First-principles data

| Formula | Case | Functional | Remark | Lower bound on log10(r_uptake on Cu(110) / r_uptake on SiO2) at 250 °C | Lower bound on log10(r_uptake on Cu(110) / r_uptake on SiO2) at 350 °C | Upper limit of log10 of the uptake rate on Cu(110) over that on SiO2 at 250 °C | Upper limit of log10 of the uptake rate on Cu(110) over that on SiO2 at 350 °C |
|---|---|---|---|---|---|---|---|
| Cu(110) (clean) vs. a-SiO2 (4.1 OH nm⁻²) | initial uptake of HfCl4 with no inhibitor, precursor at 10 Pa | transition-state theory on rev-vdW-DF2//r2SCAN+rVV10 (no better than guessing on published processes) | this method missed its lab check on sticking probabilities; first steps on ideal surfaces, not a film's selectivity; one patch of a glass that a learned potential made; the limits are for a further step that takes 1 s or no time; the slab has a lower form; this approach missed its lab check on selectivity; uptake on Cu(110) may be too high | -3.7 | -5.0 | 0.4 | 1.0 |